First-principles data

When the (111) surface of cubic Ti$_{6}$In$_{2}$N (space group Fm$\bar{3}$m) (19.1 Å thick) is calculated with r2SCAN+SOC, the vacuum work function is 4.53 eV.
When the (100) surface of TaRuCu2 (space group I4/mmm) (7.3 Å film) is calculated with r2SCAN+SOC, the vacuum work function is 4.61 eV.